According to B3LYP-D4/C-PCM with 12 explicit outer waters, the aqueous [GeF2(OH)4]²⁻ ion (octahedral, S = 0) has a mean distance from germanium to the coordinated fluorine atoms of 1.888 angstrom, a mean bond length ⟨Ge–OH⟩ of 1.895 angstrom, a H-bond count with outer waters (solute as donor) of 4 and a no. of H-bonds accepted from outer H₂O of 9.